Relaxed structures from a DFT study of N on O's site near the interface of monoclinic HfO2(001) on amorphous SiO2

They can include metastable forms and reference structures, such as a clean host or a free molecule. Learned potentials proposed many of the starting structures, and made any amorphous part.

A periodic cell (Hf50NO177Si39, charge +3), relaxed in r2SCAN:
267
Lattice="11.4649 0 0 0.1224 11.5557 0 0 0 26.6217" pbc="T T T"
O 10.466 1.806 0.038
O 0.521 4.048 0.009
O 2.926 8.599 0.053
O 7.959 8.815 0.148
O 1.246 6.689 0.224
O 3.609 11.273 0.191
O 7.409 0.36 0.512
O 0.604 9.252 0.492
O 9.619 5.183 0.59
N 2.855 2.329 0.655
Hf 5.726 11.214 0.658
O 5.588 6.761 0.752
Hf 3.622 6.752 0.874
Hf 10.013 8.973 0.965
Hf 7.634 4.483 1.057
Hf 0.831 2.2 1.151
Hf 9.12 0.768 1.333
Hf 2.409 10.06 1.544
Hf 4.437 3.179 1.619
Hf 0.147 5.535 1.579
O 8.265 2.757 1.685
Hf 6.869 7.897 1.678
O 1.17 0.242 1.751
O 3.55 4.98 1.883
O 5.852 9.629 1.875
O 10.631 7.308 1.991
O 5.389 1.421 2.301
O 7.782 6.073 2.395
O 10.091 10.666 2.382
O 0.93 3.725 2.539
O 3.288 8.283 2.555
O 10.781 1.711 2.694
O 6.257 4.056 2.657
O 8.611 8.618 2.724
O 3.84 10.88 2.838
O 1.558 6.257 2.92
O 8.089 0.553 3.206
O 10.368 5.094 3.265
O 1.246 9.705 3.283
O 3.574 2.89 3.443
O 5.914 7.532 3.482
Hf 7.104 2.288 3.588
Hf 0.314 11.534 3.616
Hf 9.509 6.923 3.699
Hf 2.535 4.665 3.795
Hf 4.821 9.281 3.76
Hf 3.95 0.972 4.06
Hf 10.838 3.3 4.112
Hf 6.302 5.643 4.139
Hf 1.746 7.92 4.144
Hf 8.65 10.286 4.065
O 1.915 0.773 4.401
O 8.814 3.017 4.439
O 6.634 10.014 4.433
O 4.303 5.409 4.486
O 11.207 7.566 4.578
O 5.859 1.292 4.992
O 10.535 10.515 5.035
O 1.272 3.594 5.133
O 8.199 5.899 5.083
O 3.638 8.219 5.178
O 11.125 1.435 5.314
O 6.554 3.754 5.3
O 8.92 8.365 5.369
O 4.357 10.681 5.378
O 2.044 6.036 5.459
O 8.269 11.281 5.895
O 3.586 1.913 5.992
O 10.465 4.334 5.961
O 1.365 8.893 6.015
O 5.956 6.549 6.055
Hf 1.566 1.694 6.286
Hf 8.452 4.037 6.289
Hf 10.821 8.604 6.344
Hf 6.278 10.94 6.28
Hf 3.936 6.333 6.373
Hf 9.889 0.403 6.681
Hf 5.311 2.716 6.681
Hf 0.724 5.017 6.79
Hf 7.689 7.332 6.762
Hf 3.109 9.623 6.78
O 2.064 11.363 7.034
O 8.942 2.22 7.094
O 4.316 4.482 7.111
O 6.679 9.099 7.089
O 11.285 6.819 7.238
O 6.205 1.026 7.639
O 1.646 3.323 7.727
O 8.554 5.639 7.743
O 10.876 10.265 7.666
O 3.99 7.915 7.794
O 0.077 1.282 7.94
O 6.991 3.624 7.945
O 9.339 8.19 8.023
O 4.767 10.503 7.952
O 2.428 5.894 8.063
O 8.817 0.091 8.499
O 4.352 2.446 8.586
O 11.161 4.694 8.663
O 6.659 7.037 8.705
O 2.088 9.299 8.733
Hf 7.899 1.877 8.872
Hf 5.665 8.801 8.941
Hf 1.072 11.099 8.884
Hf 3.314 4.151 8.95
Hf 10.211 6.503 9.054
Hf 4.703 0.584 9.275
Hf 9.373 9.847 9.321
Hf 0.145 2.853 9.367
Hf 7.093 5.188 9.389
Hf 2.466 7.431 9.428
O 2.688 0.357 9.578
O 7.391 9.591 9.682
O 5.051 4.931 9.847
O 9.617 2.441 9.867
O 0.477 7.156 9.96
O 6.594 0.858 10.253
O 2.046 3.091 10.306
O 11.268 10.073 10.252
O 8.951 5.36 10.358
O 0.446 0.96 10.536
O 7.299 3.31 10.51
O 4.356 7.762 10.459
O 5.171 10.235 10.52
O 2.748 5.566 10.662
O 9.559 7.95 10.718
O 4.322 1.52 11.139
O 8.988 10.99 11.109
O 11.274 3.758 11.317
Hf 2.317 1.144 11.511
O 6.687 6.088 11.544
O 2.077 8.469 11.542
Hf 9.204 3.66 11.578
Hf 4.705 5.894 11.631
Hf 7.094 10.537 11.557
Hf 11.312 8.385 11.699
Hf 6.127 2.221 11.792
Hf 10.61 0.074 11.877
Hf 1.608 4.434 11.987
Hf 4.08 9.448 12.01
O 2.859 10.891 12.062
O 7.367 8.782 12.33
Hf 8.289 7.074 12.425
O 4.941 3.853 12.501
O 1.632 7.449 12.517
O 9.644 1.693 12.833
O 10.898 9.933 12.776
O 7.215 0.715 12.881
O 2.539 2.823 12.903
O 7.619 3.122 13.027
O 9.424 5.006 13.042
O 0.762 0.677 13.149
O 4.173 7.701 13.132
O 5.443 10.576 13.104
O 3.177 5.476 13.214
O 10.392 7.239 13.184
O 0.608 5.292 13.437
Si 3.998 3.064 13.608
O 4.799 1.601 13.674
Si 8.245 1.759 13.674
Si 2.833 6.974 13.69
Si 10.6 5.742 13.892
Si 5.081 0.075 14.33
O 1.611 9.891 14.305
O 7.998 6.96 14.375
Si 0.872 11.364 14.52
O 3.878 3.603 15.077
O 2.291 7.46 15.111
O 3.949 11.052 15.112
O 10.829 11.122 15.104
O 8.208 1.74 15.287
O 6.209 0.246 15.44
O 9.002 9.15 15.425
O 10.504 5.417 15.466
Si 1.608 8.878 15.588
O 1.59 0.504 15.738
Si 8.249 7.735 15.77
O 11.526 8.709 15.972
Si 10.341 9.838 15.995
Si 6.917 1.435 16.284
O 5.997 2.775 16.392
Si 2.943 11.193 16.373
Si 4.628 3.651 16.517
O 6.843 8.016 16.477
O 2.449 9.673 16.733
O 4.843 5.223 16.792
O 9.106 6.932 16.907
Si 10.328 5.881 17.028
O 0.237 6.581 17.508
O 10.11 10.332 17.49
O 3.5 0.397 17.609
O 3.589 3.034 17.572
O 4.63 7.79 17.66
O 7.221 0.877 17.761
Si 6.116 8.442 17.843
Si 4.276 6.227 17.949
O 6.281 10.037 17.962
O 2.697 6.052 18.106
O 10.069 4.715 18.162
Si 3.155 1.757 18.455
O 1.578 1.738 18.749
Si 1.261 6.384 18.743
Si 7.046 11.192 18.807
Si 10.059 10.612 19.071
O 6.694 7.822 19.237
O 5.05 5.763 19.288
O 10.802 0.376 19.377
O 8.481 10.769 19.436
Si 10.768 4.396 19.634
O 0.732 5.158 19.649
O 1.337 7.723 19.62
Si 0.408 1.481 19.849
O 4.046 1.817 19.79
O 11.022 2.841 19.949
O 10.742 9.388 19.886
O 6.026 11.545 20.005
Si 6.214 6.539 20.093
O 7.479 5.588 20.332
Si 0.713 8.918 20.483
O 1.802 10.13 20.457
Si 4.817 0.849 20.83
O 9.881 4.926 20.887
O 1.15 1.002 21.232
Si 8.405 4.984 21.503
O 5.549 6.892 21.546
O 3.643 0 21.591
Si 2.164 11.232 21.601
O 5.71 1.698 21.881
O 7.846 3.496 21.903
O 5.36 4.255 21.969
O 0.508 8.463 22.035
Si 6.366 3.061 22.412
Si 5.062 5.732 22.557
O 8.315 5.978 22.817
O 3.543 5.825 23.046
O 1.694 10.568 23.027
Si 0.738 9.29 23.402
O 5.933 5.812 23.938
O 6.499 2.905 24.05
O 10.789 9.782 24.006
Si 7.393 6.442 24.066
O 9.994 0.686 24.273
O 11.202 2.983 24.325
O 1.654 4.716 24.298
O 7.248 8.018 24.31
Si 3.196 5.093 24.454
O 8.258 10.34 24.493
O 4.055 3.704 24.642
O 1.33 8.33 24.578
O 2.218 1.198 24.84
O 10.635 5.443 24.774
Si 9.776 10.735 24.788
Si 0.307 4.333 25.024
Si 10.957 1.631 25.105
Si 5.39 3.004 25.196
Si 7.313 9.301 25.291
O 8.049 5.817 25.463
O 0.994 1.029 25.651
O 4.866 1.482 25.682
O 3.532 5.996 25.715
O 5.941 10.012 25.716
Si 9.638 6.102 25.841
O 10.067 7.618 26.038
Si 3.285 1.19 26.138
Si 1.412 8.166 26.173
O 9.941 10.749 26.419
O 5.944 3.665 26.611

A periodic cell (Hf50NO177Si39, charge +2, net moment 1 μB), relaxed in HSE06:
267
Lattice="11.4649 0 0 0.1224 11.5557 0 0 0 26.6217" pbc="T T T"
O 10.429 1.821 0.034
O 2.902 8.642 0.052
O 1.238 6.718 0.226
O 7.952 8.815 0.153
O 3.603 11.332 0.171
O 7.377 0.36 0.523
O 0.585 9.276 0.487
N 2.857 2.308 0.616
O 9.629 5.171 0.561
O 5.551 6.793 0.748
Hf 5.71 11.214 0.74
Hf 3.594 6.789 0.883
Hf 9.999 8.977 0.977
Hf 7.676 4.476 1.056
Hf 0.72 2.199 1.176
Hf 9.082 0.754 1.349
Hf 0.146 5.555 1.593
Hf 2.395 10.069 1.561
O 1.218 0.31 1.749
O 8.275 2.757 1.698
Hf 4.546 3.242 1.689
Hf 6.87 7.874 1.688
O 3.544 4.97 1.83
O 5.887 9.62 1.899
O 10.624 7.309 1.985
O 5.352 1.413 2.248
O 7.775 6.05 2.375
O 10.08 10.669 2.369
O 0.908 3.723 2.528
O 3.279 8.3 2.536
O 10.768 1.709 2.683
O 6.256 4.034 2.659
O 8.614 8.603 2.725
O 3.874 10.879 2.791
O 1.578 6.252 2.895
O 8.076 0.547 3.2
O 10.369 5.102 3.249
O 1.235 9.725 3.238
O 3.54 2.876 3.374
O 5.906 7.521 3.467
Hf 7.147 2.292 3.643
Hf 0.312 11.551 3.645
Hf 9.517 6.93 3.726
Hf 2.53 4.671 3.804
Hf 4.837 9.282 3.772
Hf 3.945 0.966 4.081
Hf 1.746 7.932 4.147
Hf 8.649 10.276 4.096
Hf 10.843 3.324 4.155
Hf 6.299 5.653 4.198
O 1.92 0.756 4.399
O 6.642 9.993 4.448
O 8.831 3.011 4.456
O 4.303 5.372 4.484
O 11.216 7.561 4.568
O 5.86 1.314 4.961
O 10.532 10.55 5.014
O 1.28 3.623 5.12
O 8.206 5.917 5.084
O 3.636 8.234 5.154
O 11.145 1.45 5.307
O 6.586 3.764 5.308
O 4.38 10.708 5.342
O 2.058 6.065 5.434
O 8.95 8.381 5.37
O 3.589 1.965 5.93
O 10.475 4.352 5.945
O 1.354 8.964 5.912
O 8.269 11.3 5.879
O 5.952 6.576 6.033
Hf 1.574 1.715 6.312
Hf 8.465 4.045 6.342
Hf 6.282 10.941 6.307
Hf 3.924 6.343 6.409
Hf 10.839 8.611 6.365
Hf 9.889 0.409 6.718
Hf 5.303 2.738 6.718
Hf 0.743 5.046 6.831
Hf 7.696 7.344 6.803
Hf 3.094 9.641 6.774
O 2.122 11.425 7.038
O 8.953 2.224 7.104
O 4.358 4.514 7.129
O 6.715 9.12 7.099
O 11.308 6.847 7.237
O 6.196 1.036 7.626
O 10.867 10.269 7.634
O 1.642 3.328 7.717
O 8.56 5.639 7.74
O 3.996 7.944 7.767
O 0.089 1.273 7.937
O 4.778 10.504 7.931
O 7.004 3.613 7.956
O 2.445 5.893 8.048
O 9.346 8.181 8.035
O 8.804 0.068 8.497
O 4.291 2.431 8.534
O 1.999 9.288 8.511
O 11.147 4.697 8.616
O 6.664 7.031 8.665
Hf 7.901 1.867 8.902
Hf 1.08 11.105 8.894
Hf 3.325 4.198 9
Hf 5.664 8.802 8.963
Hf 10.222 6.509 9.093
Hf 4.688 0.591 9.298
Hf 0.153 2.881 9.396
Hf 7.091 5.201 9.442
Hf 9.368 9.824 9.383
Hf 2.486 7.541 9.488
O 2.694 0.268 9.658
O 7.383 9.533 9.737
O 9.626 2.434 9.85
O 5.089 4.894 9.861
O 0.523 7.08 9.938
O 6.58 0.85 10.244
O 11.251 10.136 10.203
O 2.021 3.184 10.313
O 8.963 5.355 10.359
O 4.431 7.741 10.389
O 7.328 3.292 10.514
O 5.133 10.235 10.521
O 0.459 0.992 10.552
O 2.837 5.606 10.654
O 9.689 7.91 10.733
O 4.311 1.626 11.065
O 2.113 8.815 11.117
O 8.972 10.95 11.14
O 11.249 3.861 11.252
Hf 2.315 1.223 11.548
O 6.721 6.118 11.508
Hf 9.211 3.625 11.585
Hf 7.056 10.473 11.621
Hf 4.712 5.921 11.652
Hf 0.109 8.233 11.737
Hf 6.12 2.208 11.802
Hf 3.858 9.468 11.917
Hf 10.762 11.528 11.858
Hf 1.55 4.596 12.061
O 3.014 11.138 12.323
Hf 8.386 7.044 12.442
O 7.503 8.772 12.388
O 5.011 3.877 12.499
O 1.46 6.867 12.609
O 11.027 9.826 12.715
O 9.638 1.655 12.783
O 7.208 0.683 12.875
O 2.553 2.904 12.865
O 7.619 3.076 13.025
O 4.017 7.686 12.988
O 9.325 4.963 13.068
O 5.447 10.538 13.101
O 0.712 0.671 13.158
O 10.466 7.073 13.195
O 3.28 5.385 13.299
O 4.798 1.634 13.603
Si 8.256 1.714 13.645
Si 4.003 3.14 13.576
Si 2.725 6.886 13.616
O 0.439 4.767 13.652
Si 10.56 5.576 13.946
Si 5.056 0.091 14.259
O 1.64 9.87 14.29
O 8.04 6.946 14.405
Si 0.867 11.328 14.498
O 3.91 3.539 15.094
O 2.345 7.453 15.08
O 3.94 11.133 15.109
O 10.82 11.052 15.059
O 8.228 1.705 15.263
O 6.172 0.288 15.395
O 10.371 5.362 15.537
O 9.038 9.107 15.504
Si 1.666 8.85 15.564
O 1.536 0.456 15.753
Si 8.259 7.703 15.801
O 0.127 8.695 15.999
Si 10.392 9.799 16.008
Si 6.923 1.431 16.242
O 6.047 2.794 16.42
Si 2.931 11.191 16.352
Si 4.655 3.63 16.517
O 6.84 8.009 16.48
O 2.507 9.652 16.704
O 4.833 5.206 16.806
O 9.065 6.913 16.994
Si 10.272 5.843 17.076
O 0.206 6.522 17.525
O 10.202 10.347 17.495
O 3.438 0.383 17.626
O 3.624 3.017 17.587
O 7.225 0.852 17.718
O 4.627 7.771 17.67
Si 6.107 8.434 17.833
Si 4.266 6.212 17.949
O 6.263 10.027 17.973
O 2.689 6.049 18.139
O 10.036 4.691 18.234
Si 3.141 1.754 18.448
Si 1.24 6.364 18.748
O 1.566 1.791 18.766
Si 7.053 11.19 18.773
Si 10.078 10.629 19.062
O 6.686 7.827 19.235
O 5.048 5.759 19.293
O 10.8 0.399 19.404
O 8.493 10.769 19.396
O 1.292 7.709 19.623
Si 10.764 4.391 19.682
O 0.726 5.152 19.684
O 4.023 1.789 19.794
Si 0.415 1.494 19.866
O 10.741 9.419 19.914
O 5.937 0.008 19.993
O 11.027 2.845 20.032
Si 6.207 6.548 20.081
O 7.478 5.61 20.342
Si 0.704 8.914 20.484
O 1.821 10.099 20.464
Si 4.828 0.837 20.811
O 9.883 4.937 20.936
O 1.18 0.981 21.227
Si 8.397 5.011 21.513
O 5.542 6.902 21.538
Si 2.19 11.212 21.588
O 3.793 11.527 21.588
O 5.703 1.708 21.867
O 7.826 3.524 21.902
O 5.329 4.263 21.959
O 0.497 8.472 22.043
Si 6.346 3.077 22.385
Si 5.053 5.744 22.541
O 8.302 6.008 22.824
O 3.537 5.842 23.035
O 1.714 10.565 23.024
Si 0.731 9.31 23.396
O 5.925 5.818 23.923
O 6.473 2.947 24.024
O 10.789 9.828 23.994
Si 7.375 6.465 24.067
O 9.949 0.706 24.283
O 11.18 2.997 24.324
O 1.654 4.724 24.284
O 7.199 8.031 24.335
Si 3.182 5.155 24.456
O 8.24 10.329 24.494
O 1.308 8.355 24.582
O 4.028 3.766 24.723
O 2.149 1.258 24.821
O 10.647 5.453 24.776
Si 9.752 10.743 24.787
Si 0.312 4.34 25.016
Si 10.918 1.649 25.1
Si 5.387 3.045 25.18
Si 7.284 9.316 25.316
O 8.051 5.832 25.452
O 0.969 1.056 25.628
O 4.841 1.515 25.579
O 3.492 6.09 25.691
Si 9.639 6.114 25.828
O 5.926 10.038 25.755
Si 3.3 1.172 26.019
O 10.061 7.623 26.037
Si 1.393 8.193 26.173
O 9.918 10.756 26.414
O 5.973 3.654 26.603
O 0.561 4.031 26.615

A periodic cell (Hf50NO177Si39, charge +1), relaxed in HSE06:
267
Lattice="11.4649 0 0 0.1224 11.5557 0 0 0 26.6217" pbc="T T T"
O 10.471 1.813 0.048
O 0.506 4.063 0.013
O 2.91 8.62 0.046
O 7.959 8.823 0.143
O 1.239 6.706 0.225
O 3.625 11.295 0.193
O 7.416 0.375 0.516
O 0.594 9.265 0.485
N 2.856 2.354 0.643
O 9.599 5.196 0.57
O 5.563 6.811 0.738
Hf 5.734 11.243 0.699
Hf 3.606 6.777 0.891
Hf 10.009 8.984 0.974
Hf 7.635 4.478 1.081
Hf 0.834 2.211 1.163
Hf 9.118 0.782 1.354
Hf 2.409 10.079 1.546
Hf 4.436 3.191 1.633
Hf 0.135 5.547 1.593
O 1.179 0.264 1.747
O 8.276 2.765 1.697
Hf 6.864 7.902 1.686
O 3.569 4.999 1.884
O 5.874 9.648 1.885
O 10.619 7.315 1.986
O 5.382 1.425 2.281
O 7.767 6.079 2.387
O 10.08 10.674 2.37
O 0.922 3.739 2.538
O 3.286 8.301 2.537
O 10.79 1.716 2.697
O 6.261 4.05 2.663
O 8.611 8.62 2.723
O 3.847 10.885 2.829
O 1.566 6.262 2.9
O 8.086 0.563 3.204
O 1.237 9.718 3.245
O 10.359 5.103 3.251
O 3.56 2.898 3.422
O 5.899 7.535 3.464
Hf 7.113 2.301 3.619
Hf 0.319 11.549 3.628
Hf 9.507 6.934 3.716
Hf 2.536 4.681 3.803
Hf 4.828 9.295 3.766
Hf 3.946 0.981 4.076
Hf 10.838 3.315 4.137
Hf 1.742 7.938 4.136
Hf 8.646 10.295 4.082
Hf 6.293 5.654 4.172
O 1.915 0.778 4.398
O 8.819 3.021 4.449
O 6.639 10.007 4.444
O 4.302 5.399 4.502
O 11.207 7.566 4.567
O 5.858 1.315 4.981
O 10.525 10.548 5.015
O 1.273 3.625 5.128
O 8.197 5.917 5.082
O 3.63 8.242 5.156
O 11.137 1.452 5.317
O 6.571 3.769 5.308
O 2.053 6.066 5.443
O 8.94 8.379 5.37
O 4.378 10.71 5.356
O 10.469 4.351 5.947
O 1.349 8.962 5.92
O 8.267 11.301 5.884
O 3.586 1.957 5.952
O 5.952 6.584 6.036
Hf 1.569 1.722 6.302
Hf 8.461 4.044 6.319
Hf 6.279 10.949 6.299
Hf 3.926 6.349 6.401
Hf 10.833 8.615 6.353
Hf 9.887 0.411 6.704
Hf 5.3 2.74 6.709
Hf 0.736 5.046 6.816
Hf 7.691 7.344 6.788
Hf 3.089 9.645 6.764
O 2.108 11.424 7.036
O 8.945 2.224 7.102
O 4.351 4.516 7.132
O 6.71 9.124 7.1
O 11.297 6.847 7.233
O 6.194 1.041 7.634
O 10.862 10.274 7.635
O 1.638 3.335 7.722
O 8.555 5.643 7.737
O 3.992 7.952 7.769
O 0.085 1.28 7.941
O 4.775 10.51 7.935
O 7.002 3.619 7.953
O 9.343 8.186 8.037
O 2.442 5.902 8.052
O 8.803 0.073 8.5
O 4.294 2.438 8.543
O 1.998 9.294 8.514
O 11.143 4.7 8.618
O 6.659 7.034 8.668
Hf 7.898 1.87 8.891
Hf 1.076 11.107 8.885
Hf 3.32 4.202 8.99
Hf 5.661 8.806 8.953
Hf 10.219 6.511 9.08
Hf 4.689 0.595 9.29
Hf 0.151 2.885 9.387
Hf 7.09 5.202 9.423
Hf 9.366 9.83 9.37
Hf 2.483 7.545 9.474
O 2.692 0.272 9.657
O 7.382 9.535 9.738
O 9.623 2.439 9.849
O 5.087 4.901 9.858
O 0.518 7.089 9.932
O 6.579 0.849 10.245
O 11.247 10.134 10.202
O 2.017 3.183 10.316
O 8.955 5.358 10.358
O 4.425 7.742 10.389
O 7.322 3.294 10.51
O 5.132 10.235 10.52
O 0.456 0.992 10.553
O 2.832 5.605 10.653
O 9.684 7.906 10.74
O 4.31 1.623 11.069
O 2.108 8.819 11.117
O 8.97 10.951 11.142
O 11.246 3.866 11.251
Hf 2.314 1.222 11.539
O 6.718 6.125 11.514
Hf 9.207 3.631 11.573
Hf 4.712 5.926 11.64
Hf 7.054 10.472 11.614
Hf 0.106 8.235 11.728
Hf 6.119 2.209 11.793
Hf 3.851 9.468 11.909
Hf 10.759 11.526 11.851
Hf 1.549 4.594 12.051
O 3.011 11.14 12.327
Hf 8.388 7.047 12.428
O 7.504 8.775 12.392
O 5.01 3.876 12.496
O 1.456 6.87 12.604
O 11.029 9.828 12.717
O 9.637 1.653 12.784
O 7.203 0.683 12.875
O 2.55 2.902 12.863
O 7.618 3.077 13.021
O 4.013 7.695 12.99
O 9.326 4.963 13.065
O 5.445 10.535 13.099
O 0.706 0.672 13.16
O 10.467 7.075 13.197
O 3.28 5.387 13.294
O 4.796 1.632 13.605
Si 8.253 1.715 13.637
Si 4.001 3.137 13.568
Si 2.722 6.887 13.608
O 0.443 4.769 13.65
Si 10.561 5.575 13.939
Si 5.053 0.088 14.252
O 1.638 9.868 14.29
O 8.043 6.946 14.402
Si 0.861 11.325 14.494
O 3.907 3.535 15.089
O 2.341 7.449 15.077
O 10.817 11.048 15.065
O 3.939 11.131 15.108
O 8.222 1.703 15.258
O 6.167 0.282 15.393
O 10.371 5.355 15.532
O 9.032 9.106 15.521
Si 1.664 8.846 15.56
O 1.532 0.452 15.752
Si 8.258 7.695 15.799
O 0.125 8.689 15.998
Si 10.392 9.795 16.012
Si 6.92 1.424 16.236
Si 2.928 11.186 16.348
O 6.042 2.786 16.42
Si 4.65 3.623 16.51
O 6.838 7.993 16.484
O 2.505 9.647 16.701
O 4.827 5.2 16.799
O 9.063 6.902 16.993
Si 10.271 5.834 17.07
O 0.201 6.517 17.522
O 10.216 10.343 17.502
O 3.436 0.376 17.624
O 3.619 3.01 17.58
O 7.226 0.842 17.711
O 4.623 7.763 17.669
Si 6.106 8.42 17.837
Si 4.26 6.203 17.944
O 6.27 10.012 17.976
O 2.682 6.041 18.131
O 10.039 4.679 18.227
Si 3.143 1.747 18.447
Si 1.236 6.362 18.745
O 1.569 1.785 18.769
Si 7.057 11.183 18.77
Si 10.084 10.625 19.068
O 6.676 7.808 19.24
O 5.038 5.742 19.285
O 10.802 0.397 19.411
O 8.498 10.765 19.393
O 1.295 7.712 19.611
Si 10.761 4.386 19.682
O 0.719 5.155 19.684
O 4.033 1.787 19.787
Si 0.421 1.489 19.874
O 10.745 9.415 19.922
O 5.941 0.005 19.987
O 11.034 2.842 20.032
Si 6.193 6.526 20.084
O 7.462 5.584 20.336
Si 0.712 8.911 20.487
O 1.825 10.1 20.457
Si 4.835 0.837 20.81
O 9.869 4.929 20.926
O 1.187 0.975 21.23
Si 8.387 5.004 21.515
O 5.52 6.884 21.531
Si 2.198 11.205 21.591
O 3.801 11.521 21.576
O 5.713 1.704 21.861
O 7.826 3.521 21.924
O 5.335 4.255 21.976
O 0.516 8.459 22.04
Si 6.347 3.067 22.414
Si 5.045 5.735 22.557
O 8.298 6.024 22.801
O 1.73 10.547 23.017
O 3.531 5.834 23.054
Si 0.746 9.295 23.4
O 5.933 5.833 23.92
O 6.478 2.904 24.045
O 10.803 9.821 23.98
Si 7.382 6.485 24.056
O 9.995 0.704 24.283
O 11.185 2.999 24.337
O 1.651 4.711 24.305
O 7.211 8.054 24.306
Si 3.186 5.113 24.469
O 8.27 10.339 24.481
O 1.317 8.339 24.581
O 4.06 3.736 24.65
O 10.636 5.459 24.772
Si 9.782 10.746 24.787
O 2.204 1.188 24.859
Si 0.299 4.347 25.034
Si 10.956 1.646 25.119
Si 5.383 3.02 25.203
Si 7.308 9.329 25.302
O 8.052 5.857 25.432
O 0.999 1.057 25.643
O 4.857 1.505 25.672
O 3.512 6.024 25.717
O 5.952 10.057 25.726
Si 9.632 6.122 25.833
O 10.068 7.632 26.033
Si 3.288 1.206 26.144
Si 1.401 8.179 26.178
O 9.944 10.751 26.408
O 5.956 3.676 26.606
